With r2SCAN meta-GGA, we obtain for Ba2AgSbO6 in I4/m, #87 (uniaxial strain ∥ [001]: +1.2%) a conduction-band effective mass of 2.20 m_e. With SCAN+rVV10, we obtain for the palladium ruthenium germanide PdRu5Ge3 in Amm2, #38 (cell parameters taken from PdPt5Ge3) a net magnetic moment μ of 0.28 Bohr magnetons per atom. Calculations on the lanthanum cobalt platinum germanide La2CoPt3Ge4 in P-4m2, #115 (magnetic ordering: ferromagnetic) with DFT (PBEsol) yield a calculated bandgap energy of 0.00 eV. With HSE06 hybrid DFT, we obtain for SrCo3 intermetallic in R-3m, #166 a formation energy per atom of 0.01 eV atom⁻¹.